DFT results

When trigonal ordered Sn0.25Si0.75 (No. 156) (+3.6% [1-100] uniaxial strain) is calculated with PET-MAD-S 1.6 (machine-learned potential), the lowest optical phonon at the zone centre (negative if imaginary) is 82.52 cm⁻¹. We ran DFT-PBE on BaTiO3 (C2221) and found that its hole mass (harmonic mean over directions) is 1.721 m_e. When AlNbO4 (P-4m2) is calculated with DFT-PBE (remark: doubtful), the mean electron effective mass is 0.72 electron masses. When Ti3Pt (Pm-3n) (+1.5% uniaxial strain along [111]) is calculated with MEAM (force field), the energy relative to the unstrained cell is 1.110 meV/atom and the uniaxial stress, positive in tension is 1.462 GPa. We ran RPBE on a nanosheet of ordered MnSe0.5Te0.5 and found that its density of states within about 0.2 eV of the Fermi level is 0.552 states/eV per atom, its spin polarisation near the Fermi level is 44.68 % and its largest spin moment on one atom is 1.515 μB. We ran PBE+U on TaVO5 (Cmcm) (on the lattice of TaNbO5) and found that its calculated smallest direct gap is 0.170 eV. We ran DFT-PBE on cubic Cu2AuSn (No. 216) and found that its formation energy is 0.0 eV per atom. When hexagonal WPBr (No. 187) is calculated with PBE+D3(BJ), the lattice constant a is 3.167 Å, the lattice constant c is 12.28 Å, the density is 9.179 g/cm³ and the mean distance to the nearest neighbour is 2.547 Å. When cubic Rb2TlBiCl6 (No. 225) is calculated with DFT-PBEsol, the volume is 36 Å³ per atom. When cubic Cs4CaPb3Br12 (No. 229) is calculated with MACE-MPA-0 (machine-learned potential), the formation energy is -1.6 eV per atom. We ran SCAN on tetragonal Ti2TaC2N (No. 107) and found that its density of states within about 0.2 eV of the Fermi level is 0.325 states/eV per atom. We ran DFT-PBEsol on monoclinic AuAsP2S7 (No. 5) and found that its hole mass (harmonic mean over directions) is 0.823 m_e. When orthorhombic AlB5N4P2 (No. 38) is calculated with MACE-MPA-0 (machine-learned potential) (remark: doubtful: it includes the strain energy of another functional's geometry), the formation energy is -0.2 eV per atom. When LiCu6Cd (P4/mmm) is calculated with PET-OMat-S (machine-learned potential), the volume is 13 Å³ per atom. We ran DFT-PBE on tetragonal Hf2MoTiO8 (No. 111) (remark: doubtful: it includes the strain energy of another functional's geometry) and found that its formation energy is -2.8 eV per atom. We ran DFT-r2SCAN on FeNiB2 (Pmn21) (remark: doubtful) and found that its density of states within about 0.2 eV of the Fermi level is 0.314 states/eV per atom.